Simulation summary

At the DFT (r2SCAN) level, Cl_i in GaTi3N2 in P63/mmc shows a binding energy (BE) of one additional Cl atom of -2.65 eV, a volume change on inserting one Cl atom of 17.4 Å3 and a Δμ_tot of the cell upon incorporation of a single Cl atom of 0.00 μB.
At the DFT (r2SCAN) level, Cl_i in ZnBe3O4 in I-42m shows a binding energy (BE) of one additional Cl atom of -6.58 eV, a volume change on inserting one Cl atom of 20.4 Å3 and a Δμ_tot of the cell upon incorporation of a single Cl atom of 1 μB.
According to DFT (r2SCAN), Cl_i in Fe5Al in C2/m has a binding energy (BE) of one additional Cl atom of -3.73 eV, a volume change on inserting one Cl atom of 21.8 Å3 and a Δμ_tot of the cell upon incorporation of a single Cl atom of 1.01 μB.
According to DFT (r2SCAN), Cl_i in D03 TaW3 has a binding energy (BE) of one additional Cl atom of -6.49 eV, a volume change on inserting one Cl atom of 20.3 Å3 and a Δμ_tot of the cell upon incorporation of a single Cl atom of 0.00 μB.
According to DFT (r2SCAN), Cl_i in Ba3Nb16O23 in Cmmm (remark: with the framework broken) has a binding energy (BE) of one additional Cl atom of -2.18 eV.
According to DFT (r2SCAN), interstitial Cl in RuO3 in P6322 has a binding energy (BE) of one additional Cl atom of -2.68 eV, a volume change on inserting one Cl atom of 18.8 Å3 and a Δμ_tot of the cell upon incorporation of a single Cl atom of 0.69 μB.
According to DFT (r2SCAN), Cl_i in Rh2As in Pnma has a binding energy (BE) of one additional Cl atom of -3.56 eV, a volume change on inserting one Cl atom of 34.2 Å3 and a Δμ_tot of the cell upon incorporation of a single Cl atom of 0.00 μB.
At the DFT (r2SCAN) level, Cl_i in SrNbO3 in Pnma (remark: with the framework broken) shows a binding energy (BE) of one additional Cl atom of -1.11 eV.